DFT results

clean (110) surface of tungsten, tris(methylcyclopentadienyl)yttrium adsorbed on a full inhibitor layer of aniline (bound by aniline → C6H6N* + ½ H2; 2.7 per nm²), 1.48 nm² periodic slab model by r2SCAN+rVV10 (remark: not checked against measurements) -> molecular adsorption energy (negative if bound) -1.09 eV
amorphous SiO2 with 4.1 OH per nm², (ethylcyclopentadienyl)(pyrrolyl)ruthenium adsorbed on a full inhibitor layer of (dimethylamino)trimethylsilane (bound by SiMe3(NMe2) + H* → SiC3H9* + C2H7N; 2.8 per nm²), less one molecule per cell,, 1.45 nm² cell by HSE06-D3(BJ)//r2SCAN+rVV10 (remark: not checked against measurements; one patch of a glass that a learned potential made; the slab has a lower form) -> molecular adsorption energy (negative if bound) -0.78 eV
clean TiN(100), MoO2Cl2 adsorbed on a full inhibitor layer of p-toluidine (bound by toluidine → C7H8N* + ½ H2; 5.6 per nm²), less one molecule per cell,, 1.78 nm² periodic slab model by rev-vdW-DF2//r2SCAN+rVV10 (remark: not checked against measurements; it binds more strongly between the inhibitors) -> molecular adsorption energy (negative if bound) -0.48 eV
clean (0001) surface of ruthenium, bis(ethylcyclopentadienyl)ruthenium adsorbed on a full inhibitor layer of 1-octanethiol (bound by OctSH → C8H17S* + ½ H2; 5.7 per nm²), less one molecule per cell,, 1.57 nm² periodic slab model by rev-vdW-DF2//r2SCAN+rVV10 (remark: not checked against measurements; the reference layer relaxed to a lower form) -> molecular adsorption energy (negative if bound) -0.49 eV
bare cubic TaN(100), distorted, tricarbonyl(1,3-cyclohexadiene)ruthenium adsorbed, 1.54 nm² periodic slab model by r2SCAN+rVV10 (remark: not checked against measurements; a structure isn't fully relaxed; the ideal slab's distortion is peculiar to this cell) -> molecular adsorption energy (negative if bound) -3.29 eV
amorphous Al2O3 with 7.2 OH per nm², carrying the product of O-H* + Ru(EtCp)(NC4H4) → O-Ru(EtCp)* + pyrrole, H2 adsorbed, 1.11 nm² cell by rev-vdW-DF2//r2SCAN+rVV10 (remark: not checked against measurements; one patch of a glass that a learned potential made; the precursor's own reaction is doubtful; the reference surface relaxed to a lower form; the slab has a lower form) -> molecular adsorption energy (negative if bound) -0.19 eV
bare Mo(110), MoF6 adsorbed on a full inhibitor layer of bis(dimethylamino)dimethylsilane (bound by SiMe2(NMe2)2 → SiC6H17N2* + ½ H2; 2.0 per nm²), 1.54 nm² cell by rev-vdW-DF2//r2SCAN+rVV10 (remark: not checked against measurements; the adsorbed precursor is ionized, so this holds only at about one per cell) -> molecular adsorption energy (negative if bound) -2.18 eV
clean (111) surface of copper, Si(NCO)4 adsorbed on a full inhibitor layer of butanethiol (bound by BuSH → C4H9S* + ½ H2; 6.1 per nm²), less one molecule per cell,, 1.48 nm² periodic slab model by r2SCAN+rVV10 (remark: not checked against measurements) -> molecular adsorption energy (negative if bound) -0.76 eV